When TiVCo2Si2 [Pmn21] ((001)-plane biaxial strain: +1.5%) is calculated with PBE, the lattice constant a is 3.676 Å, the lattice constant b is 6.124 Å, the lattice constant c is 6.799 Å, the density is 5.920 g/cm³, the mean distance to the nearest neighbour is 2.373 Å and the shortest distance from V to its first shell of neighbours is 2.572 Å.
We ran SevenNet-l3i5 (machine-learned potential) on PbTeO3 [P21/m] and found that its formation energy is -1.12 eV/atom.
We ran rigid-ion Morse (force field) on Sn2GeSiO8 [Cmm2] and found that its volume is 10.4 Å³/atom.
We ran HSE06@PBE on Tl3BrI2 [P4/mmm] and found that its calculated band gap is 1.95 eV.
When Sc2In3AlN6 [Pm] (uniaxial [100] strain of +2%, laterally clamped) is calculated with r2SCAN, the mean electron effective mass is 0.27 m_e.
We ran PBE on a 2D slab of WMoS4 (in-plane uniaxial ε = +0.75%, ⊥ shortest lattice translation) and found that its transverse strain in the plane is -0.173 %.
We ran PBE on In2GaAl3N6 [P31m] (-1.2% uniaxial strain along [0001]) and found that its hole mass (harmonic mean over directions) is 0.497 m_e, its energy relative to the unstrained cell is 1.645 meV/atom and its uniaxial stress, positive in tension is -3.379 GPa.
We ran PET-OMAD-S (machine-learned potential) on CdHgTe2 [P3m1] (uniaxial strain ε = -3% along [11-20]) and found that its energy relative to the unstrained cell is 3.471 meV/atom and its uniaxial stress, positive in tension is -1.084 GPa.
We ran LDA on MgPbSe2 [R-3m] and found that its lowest optical phonon at the zone centre (negative if imaginary) is 73.76 cm⁻¹.
We ran PBEsol on beta-tin nitride [P63/m] (remark: doubtful: it includes the strain energy of another functional's geometry) and found that its formation energy is 0.13 eV/atom.
We ran PET-OMAD-S (machine-learned potential) on TiNbO4 [Cmmm] and found that its volume is 11.0 Å³/atom.
When ScCd4 [I4/m] (uniaxial [001] strain of -3%, laterally clamped) is calculated with AM05 (remark: doubtful: it includes the strain energy of another functional's geometry), the energy relative to the unstrained cell is 11.38 meV/atom.
When zinc blende SnGe ((001)-plane biaxial strain: -3%) is calculated with GFN1-xTB (tight binding), the volume is 27.6 Å³/atom.
We ran PBE on CoIr2NiSi4 [Pm] (at 4 GPa) and found that its longest distance from Si to its first shell of neighbours is 2.738 Å and its change in volume is -1.991 %.
When W3MoO12 [I4mm] is calculated with LAK, the mean electron effective mass is 0.29 m_e.
We ran PBE+D3(BJ) on TaMoS3Se [P3m1] and found that its volume is 18.7 Å³/atom.
We ran PBE+U on Ca4Ni2O7 [Cmce] and found that its volume is 12.4 Å³/atom.
We ran AM05 on GeSi9 [R3m] (remark: doubtful: it includes the strain energy of another functional's geometry) and found that its formation energy is 0.01 eV/atom.
When NbTi [Pm-3m] is calculated with SCAN, the density of states within about 0.2 eV of the Fermi level is 1.961 states/eV per atom, the mean Fermi velocity is 3.911 10⁵ m/s, the elastic constant C11 is 164.9 GPa, the elastic constant C12 is 124.8 GPa and the elastic constant C44 is -8.09 GPa.
When Sc3InAl2N6 [P4mm] (-0.8% biaxial strain in the (001) plane) is calculated with PBE, the energy relative to the unstrained cell is 1.561 meV/atom and the mean in-plane stress, positive in tension is -2.930 GPa.
We ran vdW-DF-C09 on Sr2ZrHfO6 [P4mm] (remark: doubtful: it includes the strain energy of another functional's geometry) and found that its energy relative to the Amm2 structure is 0.40 meV/atom.
We ran LDA on hcp Co [P63/mmc] (at 20 GPa) and found that its net magnetic moment is 1.48 μB/atom. When Co (P63/mmc) at ambient pressure is measured, the saturation moment per atom is 1.72 μB (bulk).
When InNbO2S2 [Cmmm] is calculated with LAK, the calculated band gap is 0.00 eV.
When TaTi2PdSi4 [Pmmm] is calculated with MS2, the density of states within about 0.2 eV of the Fermi level is 0.685 states/eV per atom.